BeCu$_2$PbTe$_4$ (No. 40) | optPBE-vdW (remark: doubtful: it includes the strain energy of another functional's geometry) | energy relative to the ordered I$\bar{4}$ structure: 9.491 meV atom⁻¹
Mo$_4$MnGaSe$_8$ (No. 216), -3% biaxial strain in the (111) plane | BEEF-vdW | near-Fermi-level density of states (DOS, window half-width ≈ 0.4 eV): 0.413 states/eV per atom | spin polarization around the Fermi energy: -73.75 % | largest on-site spin moment: 2.725 Bohr magnetons
C$_{22}$H$_{18}$B$_2$ (No. 14) | rVV10 | calculated direct band gap: 2.155 eV
Mg$_2$V$_3$O$_8$ (No. 12), +3% biaxial strain in the (001) plane | HSE06 | unit cell dimension a: 10.88 angstrom | unit cell dimension b: 5.877 angstrom | lattice parameter c: 4.725 angstrom | theoretical density: 3.980 g/cm³ | ⟨d$_{NN}$⟩: 1.860 angstrom | min. V–1NN distance: 1.798 angstrom
Zn$_2$GePbP$_4$ (No. 82) | TASK | calculated band-gap energy: 0.80 eV
RuCo$_4$Ni$_3$ (No. 25) | BLYP | net spin moment: 0.88 Bohr magnetons per atom
CoPt (No. 129) | MACE-MPA-0 (machine-learned potential) | C44: 116.8 GPa | ν$_H$: 0.322 | polycrystalline longitudinal elastic wave velocity v$_l$: 5.012 km/s | S-wave velocity of the polycrystalline material: 2.570 km/s | elastic-constant Debye temperature T$_D$: 359.4 K
Ti$_3$S$_2$Se$_4$ (No. 156) | rev-vdW-DF2 | volume per atom: 20.6 Å³ per atom
MgHgPb2As4 (I-4), +1% biaxial strain in the (001) plane | r2SCAN | ε$_⊥$ (normal to the (001) plane): -1.219 %
Fe$_3$Co$_4$Pd (No. 6), +0.75% biaxial strain in the (001) plane | PBEsol | near-Fermi-level density of states (DOS, window half-width ≈ 0.2 eV): 0.880 states/eV per atom | spin polarization around the Fermi energy: -64.61 % | largest on-site spin moment: 2.652 Bohr magnetons | energy relative to the unstrained structure: 0.670 meV atom⁻¹ | mean in-plane normal stress in the tension-positive convention: 1.123 GPa
EuMnAlIn$_2$ (No. 123) | HSE06 | net spin moment: 1.86 Bohr magnetons per atom
Co$_3$Ni (No. 59) | LDA | net spin moment: 1.33 Bohr magnetons per atom
ordered MgYRh$_2$Sn$_{0.5}$Si$_{1.5}$ (No. 12), P-1 order with 46% unlike pairs | PBEsol | volume per atom: 17.2 Å³ per atom
ordered Si$_{0.4}$Ge$_{0.6}$ (No. 160), at 3 GPa | r2SCAN | calculated direct band gap: 1.149 eV
α2-Ti$_3$Al, -2.4% biaxial strain in the (10-10) plane | r2SCAN | calculated band-gap energy: 0.00 eV; vs expt.: unstrained Ti3Al (P63/mmc): band gap = 0 eV (metallic, no gap)
InB$_3$NP$_3$ (No. 6), at 3 GPa | r2SCAN | near-Fermi-level density of states (DOS, window half-width ≈ 0.2 eV): 0.182 states/eV per atom
Al$_4$Ni$_3$Ag (No. 115), -0.8% uniaxial strain along [001] | r2SCAN | volume per atom: 13.2 Å³ per atom
AmO2 (Fm-3m), +2.25% biaxial strain in the (001) plane, other dimensions held | r2SCAN | net spin moment: 1.67 Bohr magnetons per atom
ScPtAuCu (No. 47) | PET-OMat-S (machine-learned potential) | volume per atom: 16.3 Å³ per atom
Sr$_2$MgBi$_2$ (No. 36) | PBEsol | volume per atom: 34.7 Å³ per atom
Pd8SbP2 (C2/m), -0.75% biaxial strain in the (100) plane | HSE06 | calculated band-gap energy: 0.00 eV
Mn$_2$Ag$_2$AsS$_6$ (No. 12), spins alternating (100) planes | PBEsol | near-Fermi-level density of states (DOS, window half-width ≈ 0.4 eV): 0.500 states/eV per atom | largest on-site spin moment: 1.990 Bohr magnetons | energy relative to the FM-initialized state: -26.73 meV per Mn atom
ScTa$_3$B$_4$ (No. 25) | MACE-MPA-0 (machine-learned potential) (remark: without LO-TO splitting) | top zone-centre optical mode: 565 1/cm
Co$_4$Ag$_3$ (No. 166), +1.5% uniaxial strain along [11-20] | BEEF-vdW | near-Fermi-level density of states (DOS, window half-width ≈ 0.2 eV): 0.654 states/eV per atom | spin polarization around the Fermi energy: -55.94 % | largest on-site spin moment: 1.750 Bohr magnetons